DFT results

MoNb2O8Zr (No. 25) (+1.5% uniaxial strain along [010]) was studied in revPBE (remark: doubtful: the cells may be in different spin or electronic states, so their differences needn't come from the stated change), where its electronic density of states near the Fermi level (within about 0.4 eV) equals 0.575 states/eV per atom, its spin polarization near the Fermi level equals -12.91 % and its highest spin moment of any atom equals 1.101 μ_B. Within DFT-PBEsol, ZrTaSi2 (Pm) is found to have an electronic density of states near the Fermi level (within about 0.4 eV) of 0.443 states/eV per atom. Cu2Sc (No. 141) was studied in DFT (LDA), where its electronic density of states near the Fermi level (within about 0.4 eV) equals 0.686 states/eV per atom. Within DFT (LDA), palladium monoselenide (No. 84) is found to have an electronic density of states near the Fermi level (within about 0.4 eV) of 0.226 states/eV per atom.